DFT results

| crystal | system | theory | Mg-C distance (center to ligand) [Å] | Mg-N distance [Å] | Cp-Mg-N angle [degrees] |
|---|---|---|---|---|---|
| gaseous MgCp(NEt2)⁺ | doublet, cation of: (cyclopentadienyl)(diethylamido)magnesium | ωB97X-D3(BJ) | 2.252 | 2.052 | 179 |